Simulation summary

When monoclinic C11H11ClNO5Re (Pc) is calculated with r²SCAN+rVV10, the number of electrons in occupied 2p states per C atom is 2.6, the centre of gravity of the occupied C 2p states with respect to the top of the valence band is -5.51 eV, the number of electrons in occupied 2p states per O atom is 4.4, the centre of gravity of the occupied O 2p states with respect to the top of the valence band is -5.23 eV, the number of electrons in occupied 3p states per Cl atom is 5.6 and the centre of gravity of the occupied Cl 3p states with respect to the top of the valence band is -1.71 eV.
When monoclinic TlAlP2S7 (C2) is calculated with hybrid DFT (HSE06), the calculated band gap E_g is 3.19 eV.
When 193Ir Mössbauer spectroscopy of tetragonal Y2RuIr3Ga4 (P-4m2) is calculated with DFT (r2SCAN), the mean IS (vs. metallic Ir) is 0.76 mm/s.
When triclinic C30H26Cu3N4O10 (P-1) is calculated with r²SCAN+rVV10, the effective mass of holes at an angle of 4° to [111] is 3.0 m_0, the effective mass of holes at an angle of 13° to [11−1] is 15 m_0 and the effective mass of holes at an angle of 5° to [1−10] is 40 m_0.
We ran DFT (r2SCAN) on tetragonal Ni6AlGe (P4/mmm) and found that its principal EFG component V_zz at the Al site is -0.04 ×10²¹ V/m², its principal EFG component V_zz at the Ge site is 0.60 ×10²¹ V/m², its Ge-site field-gradient asymmetry parameter is 0.00, its magnitude of e²qQ/h at the Ge site is 2.82 MHz and its highest ν_NQR(Ge) is 0.471 MHz.
When orthorhombic Sr2Zn2Sn3 (Cmcm) is calculated with DFT (r2SCAN), the ρλ along the worst axis is 61.9 ×10⁻¹⁶ Ω m².
When tetragonal La2MgPt3Ga4 (P-4m2) is calculated with DFT (r2SCAN), the hyperbolic bandwidth is 0.00 eV and the average interband ε₂ between 800 and 2500 nm is 38.
When tetragonal Zr2CuAl8 (P4/mmm) is calculated with DFT (r2SCAN), the unscreened Drude plasma energy is 4.47 eV, the minimum principal-axis bare plasma energy ħω_p,min is 4.27 eV, the energy of the lowest plasmon mode is 16.36 eV, the −ε_1/ε_2 at 633 nm is 0.13, the solar absorptance at zero transmittance is 38 % and the luminous transmittance T_lum for a 10 nm thin film is 25 %.
When triclinic C4H5N3BrCl (P-1) is calculated with hybrid DFT (HSE06), the calculated smallest direct gap is 3.38 eV and the calculated electronic band gap E_g with SOC included is 3.35 eV.
We ran DFT (r2SCAN) on TaFeSi (Pnma) and found that its shortest Fe–Si distance is 2.35 Å and its shortest Ta–Si distance is 2.59 Å.
Experimentally, PbO2 (P42/mnm) has a density of 9.38 g/cm³ (given as specific gravity). Experimentally, PbO2 (rutile type, P42/mnm) has a bulk modulus of 175 GPa. We ran DFT (r2SCAN) on pyrite-type lead(IV) oxide and found that its modulus of rigidity is 64.8 GPa, its Young's modulus of elasticity is 172 GPa, its Poisson's ratio (μ) is 0.32, its density ρ is 10.3 g/cm^3, its K is 161 GPa and its A_U is 0.16.
We ran DFT (r2SCAN) on tetragonal CaCu4Ag8 (I4/mmm) and found that its bulk modulus B is 101 GPa.
We ran hybrid DFT (HSE06) on monoclinic Ac2O2(O2) (C2/m) and found that its calculated smallest direct gap is 5.31 eV, its calculated electronic band gap E_g with SOC included is 4.97 eV and its calculated minimum direct band gap with spin-orbit coupling is 5.24 eV.
When orthorhombic Ti3SbN (Cmcm) is calculated with DFT (r2SCAN), the ratio of absorption cross-section to particle volume for a small sphere suspended in water at wavelengths of 400 to 700 nm is 17 μm²/μm³ and the ratio of absorption cross-section to particle volume for a small sphere suspended in water at wavelengths of 700 to 1350 nm is 5.3 μm²/μm³.
We ran DFT (r2SCAN) on monoclinic Rb2Li2P2S6 (C2/m) and found that its r2SCAN band gap before spin-orbit correction is 2.84 eV.
When C5H2Cl2N4 (P212121) is calculated with r²SCAN+rVV10, the m_e*[100] is 1.5 m_0 and the electron effective mass along the b axis is 5.3 m_0.